## NiFe, (001) film, about 9 Å thick ({110} on the underlying cubic axes), with Mn for the outermost Fe
r2SCAN meta-GGA results
net magnetization: 2.00 Bohr magnetons per atom

## α-Sr2VO4 (I4/mmm, no. 139), (001) surface plane, film 18.8 angstroms in thickness
HSE06 hybrid DFT results
net magnetization: 0.14 Bohr magnetons per atom

## tetragonal MnFeNi (I4mm, no. 107), (100) surface plane, film 3.6 angstroms in thickness
WC results
net magnetization: 2.29 Bohr magnetons per atom

## orthorhombic Fe5Ni (Cmmm, no. 65)
DFT (PBEsol) results
net magnetization: 1.92 Bohr magnetons per atom

## tetragonal CrFeNiCu (P4mm, no. 99), (110) surface plane, film 6.9 angstroms in thickness
DFT (PBE) results
remark: doubtful
net magnetization: 0.78 Bohr magnetons per atom

## hexagonal CoZn (P63/mmc, no. 194), (10-10) surface plane, film 4.5 angstroms in thickness
DFT (PBE) results
net magnetization: 0.72 Bohr magnetons per atom

## orthorhombic CsCuCl2Br (Cmcm, no. 63), (100) surface plane, film 14.5 angstroms in thickness
DFT (PBEsol) results
net magnetization: 0.20 Bohr magnetons per atom

## olivine LiFeAsO4 (Pnma)
PBE+U results
remark: not the ground state
net magnetization: 0.57 Bohr magnetons per atom

## trigonal NbCrN2 (P3m1, no. 156)
SCAN results
net magnetization: 0.39 Bohr magnetons per atom

## CoTiO3 (R-3)
DFT (PBE) results
net magnetization: 0.60 Bohr magnetons per atom

## CoAgCu (I4mm), (110) surface, 9.2 Å film
DFT-LDA results
net magnetization: 0.53 Bohr magnetons per atom

## B27 FeB
DFT (PBEsol) results
net magnetization: 0.56 Bohr magnetons per atom
experiment: saturation moment per atom = 0.56 μB (FeB type, bulk magnetic measurements)

## CoFe, (100) slab, thickness ~8 Å, Pt replacing the outermost Fe atoms
DFT (PBE) results
net magnetization: 1.89 Bohr magnetons per atom

## rutile VO2 (P42/mnm, no. 136), (001) surface plane, film 5.6 angstroms in thickness
revPBE results
net magnetization: 0.33 Bohr magnetons per atom

## cubic ordered Ba0.5Ca0.5RuO3 (Fm-3m, no. 225)
r2SCAN meta-GGA results
net magnetization: 0.42 Bohr magnetons per atom

## cubic V4GaS8 (F-43m, no. 216), (001) surface plane, film 9.8 angstroms in thickness
DFT (PBEsol) results
net magnetization: 0.38 Bohr magnetons per atom

## tetragonal MnNiAl2 (P4/mmm, no. 123), (110) surface plane, film 5.9 angstroms in thickness
r2SCAN meta-GGA results
net magnetization: 0.93 Bohr magnetons per atom

## trigonal CoCu2 (P-3m1, no. 164), (0001) surface plane, film 6.3 angstroms in thickness
revPBE results
net magnetization: 0.55 Bohr magnetons per atom

## face-centered cubic Co, (111) surface plane, film 6.1 angstroms in thickness
DFT (PBE) results
net magnetization: 1.75 Bohr magnetons per atom

## tetragonal CaMnBi2 (P4/nmm, no. 129)
DFT-LDA results
remark: not the ground state
net magnetization: 1.02 Bohr magnetons per atom

## orthorhombic MgCoO2 (Pmn21, no. 31), (100) surface plane, film 4.9 angstroms in thickness
r2SCAN meta-GGA results
remark: not the ground state
net magnetization: 0.75 Bohr magnetons per atom

## orthorhombic VTiO4 (Cmmm, no. 65), (010) surface plane, film 6.5 angstroms in thickness
DFT (PBE) results
net magnetization: 0.17 Bohr magnetons per atom

## orthorhombic Ir2Co3 (Immm, no. 71), (001) surface plane, film 19.4 angstroms in thickness
BLYP results
net magnetization: 1.05 Bohr magnetons per atom

## Co2Pd2Ag5Sn3 (P3m1)
DFT (PBEsol) results
net magnetization: 0.24 Bohr magnetons per atom

## CoNiBr4 (P2/m), sheet, 2 layers
RPBE results
net magnetization: 0.83 Bohr magnetons per atom

## CoCrCl6, two-dimensional (2D) nanosheet
DFT (PBEsol) results
net magnetization: 0.38 Bohr magnetons per atom

## PtCu4, (001) film, about 13 Å thick ({110} on the underlying cubic axes), with Ni for the outermost Cu
WC results
net magnetization: 0.15 Bohr magnetons per atom

## trigonal Na2MnN2 (P-3m1, no. 164)
DFT (PBEsol) results
net magnetization: 0.48 Bohr magnetons per atom

## cubic Cs2MnH6 (Fm-3m, no. 225)
DFT (PBE) results
net magnetization: 0.33 Bohr magnetons per atom

## RuCoGeSi, (100) film, about 14 Å thick (on the ordered crystal's own axes), with Sn for the outermost Ge
DFT (PBEsol) results
net magnetization: 0.07 Bohr magnetons per atom

## Cu3Ni, (111) slab, thickness ~8 Å, Co replacing the outermost Cu atoms
DFT (PBEsol) results
remark: doubtful
net magnetization: 0.74 Bohr magnetons per atom

## tetragonal FeCo2Ni3 (P4mm, no. 99), (110) surface plane, film 3.5 angstroms in thickness
DFT (PBEsol) results
net magnetization: 1.45 Bohr magnetons per atom